Calculated properties

ordered InTe0.5S2.5 (Cm) | r2SCAN+rVV10 | volume per atom: 24.2 Å^3/atom
Ni2La2Se5 (Pbam) | r2SCAN+rVV10 | formation energy per atom: -1.27 eV/atom
Mg2Ca3As2S2 (P2_1/m) | r²SCAN | volume per atom: 23.2 Å^3/atom
GaHg4BiS4 (F-43m) | r2SCAN+rVV10 | ρ_calc: 5.77 g/cm3 | signed distance to the hull of all other phases (positive above): 313 meV atom⁻¹ | cohesive energy: 2.15 eV/atom | DOS at EF: 0.02 per eV per atom
W6Ge (P4/nmm) | r²SCAN | formation energy per atom: 0.09 eV/atom
FeGeAs (Pmn21) | r²SCAN | theoretical Eg: 0.00 eV
NbFe2Rh3 (P4/mmm) | r²SCAN | largest atom-resolved magnetic moment: 3.44 Bohr magnetons | magnetic polarization J: 1.00 T | absolute spin polarisation at the Fermi level: 60 % | energy change from FM to the most stable non-FM ordering: 5 meV per magnetic atom
CoFeBaAs2 (I-4m2) | r²SCAN | formation energy per atom: -0.64 eV/atom
BaW2O7 (C2/c) | r²SCAN | net magnetization: 0.00 μB per atom
Cu2C (P-3m1) | r²SCAN | formation energy per atom: 0.07 eV/atom
ZnGa2SnN4 (Pc) | HSE | theoretical Eg: 2.14 eV
Pt2Pd3Fe3 (C222) | r²SCAN | largest atom-resolved magnetic moment: 3.44 Bohr magnetons | magnetic polarization J: 1.19 T | absolute spin polarisation at the Fermi level: 32 % | energy change from FM to the most stable non-FM ordering: 77 meV per magnetic atom